Calculated properties

Crystal  Case  Functional  Remark  Result
bare monoclinic ZrO2(001)  etch step CCl4(g) → CCl3 (near the surface, with no covalent bond to it) + Cl (on 2 Zr), where the CCl3 is held as a cation (CCl4 breaking its C-Cl bond), 1.07 nm² cell  rev-vdW-DF2//r2SCAN+rVV10  not checked against measurements; the saddle may be that of another motion; the surface is metastable, as it has a lower form  intrinsic barrier from the adsorbed state 0.62 eV; transition-state energy vs. reactants at infinite separation 0.14 eV; activation energy of the reverse reaction 0.08 eV; maximum energy climb along the reaction path, from any state to a later one 0.62 eV
a-HfSiO4  reaction Si-O + H2S → Si-SH + H-O of one molecule with one Si-O bond, at the bond with the most stable TS found  r2SCAN+rVV10  barely checked against measurements; a learned potential made the glass; probably about 0.2 eV too low, to judge by coupled cluster on molecules; the search is unsure in glasses with a metal; the molecule may have easier ways to react; the attacked bond doesn't fully break; a higher saddle may lie on the way; includes the molecule's move from another atom, where it may react more easily  activation energy Ea from the lowest-energy pre-reaction state at the bond 0.58 eV
clean AlAs(001) with the c(4×4)β reconstruction  reaction Ga(C2H5)3(g) → Ga(C2H5)2* + C2H5* (dissociative adsorption) at the two atoms of one dimer (bare As and bare As), site: central dimer of a block, cell area: 1.28 nm²  RPBE//r2SCAN+rVV10  r2SCAN+rVV10 missed its lab check on barriers  forward reaction barrier from the adsorbed state 1.22 eV; saddle-point energy relative to the separated reactants 1.60 eV; overall barrier height, largest energy difference between any state and a later, higher one 1.60 eV
(0001)-oriented α-Al2O3 with a hydroxylated surface, 15.3 bridge-bonded OH per nm²  reaction O-H* + O-AlBr2* → (O)2AlBr* + HBr (later ligand exchange; following O-H* + AlBr3 → O-AlBr2* + HBr; the grafted Al is bonded to one O and two OH of the surface), 1.37 nm² surface cell  RPBE//r2SCAN+rVV10  r2SCAN+rVV10 missed its lab check on barriers  activation energy 0.43 eV; Ea,rev (largest minimum-to-saddle rise) 0.26 eV; max(Ej − Ei) over all states i and later states j of the reaction path, including the desorbed state 0.43 eV
α-cristobalite SiO2(101) with 4.9 single silanols per nm²  etch step (*O)3SiBr + HCl(g) → (*O)2SiBrCl + *OH (HCl breaking the Si-O back bond), 1.63 nm² cell  r2SCAN+rVV10  this method missed its lab check on barriers  ΔE‡ relative to the adsorbed reactants 1.83 eV
bare tungsten (110) facet  etch step CF4(g) → CF2 (on 1 W) + 2 F (each on 1 W) (CF4 breaking its C-F bond), 1.13 nm² surface cell  rev-vdW-DF2//r2SCAN+rVV10  not checked against measurements  intrinsic barrier from the adsorbed state 1.10 eV; transition-state energy vs. reactants at infinite separation 0.97 eV; activation energy of the reverse reaction 3.55 eV; maximum energy climb along the reaction path, from any state to a later one 1.10 eV
clean (110) surface of InP  reaction Si2H6(g) → SiH3* + SiH3* (dissociative adsorption; SiH3 goes to the In atom and SiH3 to the P atom) at two top atoms that face each other across a trough (bare In and bare P), 1.47 nm² supercell  HSE06-D3(BJ)//r2SCAN+rVV10  r2SCAN+rVV10 missed its lab check on barriers  barrier height ΔE‡ referenced to the adsorbed reactant state 0.81 eV; relative energy of the TS (separated reactants = 0) 0.01 eV; activation barrier for the reverse reaction 0.86 eV; largest energy rise from any state to any later state along the reaction coordinate 0.81 eV
chlorinated m-HfO2(-111), Cl areal density 9.2 × 10¹⁴ cm⁻²  ligand transfer Cl* + HI → I* + HCl, which hands I to a top Hf atom (originally bonded to 4 O and 3 Cl), 1.31 nm² surface cell  r2SCAN+rVV10  this method missed its lab check on barriers; a lower path may exist; includes the strain of a crowded layer; the saddle may be that of another motion  intrinsic barrier from the adsorbed state 1.58 eV; transition-state energy vs. reactants at infinite separation 1.32 eV
(2×1) Ge(100) with one hydrogen atom chemisorbed on each atom of the surface dimers  etch step (*Ge)2(*GeH)Ge(CH3) + HCl(g) → (*Ge)2GeCl(CH3) + *GeH2 (HCl breaking the Ge-Ge dimer bond), 1.28 nm² surface cell  HSE06-D3(BJ)//r2SCAN+rVV10 with a ωB97M-V cluster correction  r2SCAN+rVV10 missed its lab check on barriers  ΔE‡ relative to the adsorbed reactants 1.48 eV; relative TS energy (separated reactants = 0) 1.34 eV; reverse barrier height 1.84 eV; ΔE‡_overall (maximum of Ej − Ei with state j after state i) 1.48 eV
Si28B6P4O75 model of BPSG with three B and two P for every 14 Si  reaction Si-O + CH3OH → Si-OCH3 + H-O of one molecule with one Si-O bond, at one 1.66 Å bond selected for a low transition-state energy, attacked Si coordinated by 4 O, leaving O by 1 P and 1 Si, Si–O–P angle 123°  r2SCAN on r2SCAN+rVV10 geometries  barely checked against measurements; the glass is a bond-switching model; other bonds change too; probably about 0.2 eV too low, to judge by coupled cluster on molecules; a higher saddle may lie on the way  activation energy Ea from the lowest-energy pre-reaction state at the bond 0.66 eV
LiF(100) facet  ligand transfer F* + SiHCl(CH3)2 → Cl* + SiHF(CH3)2, which hands Cl to a top Li atom (originally bonded to 5 F), 1.18 nm² surface cell  RPBE//r2SCAN+rVV10  r2SCAN+rVV10 missed its lab check on barriers; the saddle covers only part of the step  intrinsic barrier from the adsorbed state 1.16 eV; transition-state energy vs. reactants at infinite separation 1.38 eV; backward barrier from the adsorbed product state 0.31 eV
β-Si3N4(0001) with 6.0 NH2 and 6.0 NH per nm²  etch step (*N)2(*NH)Zr(NH2) + HF(g) + H2O(g) → (*N)2(*NH)ZrF + H2O(g) + NH3(g) (HF replacing NH2, with H2O as the proton's relay; Zr in place of the reacting Si atom; the site also has a dative bond to *NH), 1.50 nm² cell  rev-vdW-DF2//r2SCAN+rVV10  r2SCAN+rVV10 missed its lab check on barriers; a barrierless path may exist; a higher saddle may lie on the way; the saddle covers only a later part of the step; the saddle may be that of another motion  energy barrier measured from an intermediate state 0.31 eV; relative TS energy (separated reactants = 0) -2.11 eV; max(E_later − E_earlier) over all pairs of states on the reaction pathway, desorption included 1.04 eV